rev-vdW-DF2 predicts that F solute at the Cu(111)∥BLG coincidence-lattice interface (one solute atom per 0.66 nm², matched at 12:13 surface cells, rotated by 16.1°, graphene strained by -1.5% and -1.5%) (remark: the same calculation in r2SCAN missed its lab check; an idealized interface, with no sites tried inside the graphene) has a Rice-Wang strengthening potency per solute atom for solute remaining on graphene after fracture (negative for an embrittler) of 1.86 eV. RPBE gives Ge at the Σ7 symmetric tilt grain boundary of bcc Mo with boundary plane (321) and tilt axis [-111] (0.93 nm² per solute atom) (remark: only its sign in r2SCAN was checked against measurements) a Rice-Wang change in work of separation per solute atom, solute at its most stable site on either fracture surface (negative if embrittling) of -1.15 eV. r²SCAN+rVV10 gives substitutional Cu (for Al) at the Al₃Sc(111)‖BLG coincidence interface (one solute atom per 0.87 nm², matched at 3:16 surface cells, rotated by 30°, graphene strained by 1.8% and 1.8%) (remark: the same calculation in r2SCAN missed its lab check; an idealized interface, with no sites tried inside the graphene) a ΔW_sep per solute atom (Rice-Wang), solute on the Al₃Sc fracture surface, negative for embrittlement of 0.03 eV and a solute-induced change in the work of separation per unit area, with the solute left on the Al₃Sc fracture surface of 0.01 J/m2. RPBE predicts that Mn substituting for Ti at the coincidence interface of C54 TiSi2(001) with Ti-terminated TiN(111) (one solute in every 1.38 nm², 7:19 surface cells coincident, 4.2° twist, TiN lattice strained by -3.1% and -3.6%, axes ordered from a (shortest) to c (longest)) (remark: the same calculation in r2SCAN missed its lab check; an idealized interface, with no sites tried inside the TiN; the host has moments that may be an artifact; the interface was relaxed in a higher electronic state; the conductor would break within itself first) has a ΔW_sep per solute atom (Rice-Wang), solute on the TiN fracture surface, negative for embrittlement of 1.44 eV.